Calculated properties

* orthorhombic CaZn3O4 in Amm2, orthorhombic, +2% (010) biaxial strain, out-of-plane dimension fixed: mBJ calculated smallest direct gap 3.067 eV
* trigonal Al3As2P in P3m1, trigonal: PBE+D3 elastic constant C13 36.75 GPa, elastic constant C33 150.0 GPa, elastic constant C44 38.14 GPa, ν (Hill average) 0.256, calculated Vickers hardness (empirical relation) 6.535 GPa, longitudinal wave velocity of the polycrystalline aggregate 6.370 km/s
* tetragonal Li2SrSnS4 in I-42m, tetragonal: PBE+D3(BJ) hole effective mass (harmonic mean over directions) 0.756 m_e
* Pb2AsTaO6 in Amm2: PBEsol ΔEf -1.8 eV per atom